Simulation summary

Yb6Nb13C18 in R-3 by DFT-r2SCAN => mass density 9.00 g/cm^3, energy above the lowest-energy combination of other phases -2 meV per atom, E_coh per atom 6.86 eV per atom, DOS at the Fermi level 0.37 per eV per atom
Ag7MgAl7TcF32 in P1 by DFT-r2SCAN => rigidity modulus 34 GPa, elastic modulus 87 GPa
NiThN2 in I4/mcm by DFT-r2SCAN => cell volume per atom 12.8 Å3/atom
Sc10Zr5Ru10Ag9Si in I4 by DFT-PBEsol => formation energy from the elements -0.50 eV per atom
MnScVO4 in P4_122 by DFT-r2SCAN (remark: the magnetic order is undecided) => maximum atomic magnetic moment μ_max 3.96 μB, spontaneous magnetization 0.44 T, magnetic energy difference ΔE = E_other − EFM (lowest-energy other order) -38 meV per magnetic atom
SbSe2 in C2/m by r²SCAN+rVV10 => mass density 5.64 g/cm^3, energy above the lowest-energy combination of other phases -2 meV per atom, E_coh per atom 2.98 eV per atom
RhIrSi2 in P21/m by DFT-r2SCAN => cell volume per atom 13.9 Å3/atom
Sr2PtO4 in Pbca by DFT-r2SCAN => incompressibility 133 GPa
Sr2MgN2 in I4/m by r²SCAN+rVV10 => formation energy from the elements -0.73 eV per atom
Li4ScHf2N5 in P2_1/c by DFT-r2SCAN => rigidity modulus 131 GPa, elastic modulus 306 GPa
Pb3Hf2O10 (010) surface in Pbcn by DFT-r2SCAN => γ_surf 1.24 J m-2
SrNi4O8 in R-3m, interstitial O by r²SCAN+U => binding energy of a single interstitial O atom -0.21 eV, change in cell volume induced by one extra oxygen atom 2.5 Å3, change in total magnetic moment of the cell on adding one O atom 0.00 μB, magnitude of the volume change on inserting one O atom 2.5 Å3
MgFe in P6/mmm by DFT-PBEsol => rigidity modulus 39 GPa, elastic modulus 97 GPa
Bi2Pt2O7 in Fd-3m, (111) surface by DFT-r2SCAN (remark: may be polar) => γ_surf 1.16 J m-2
Li4Ca4Si2S5 in P-3m1, (01-12) surface by DFT-r2SCAN (remark: may be polar) => γ_surf 0.71 J m-2
Li2Ca2Sn2Te5 in P-3m1 by a fit to the RPA's screening (on r²SCAN's bands) => reciprocal screening length 1.14 Å⁻¹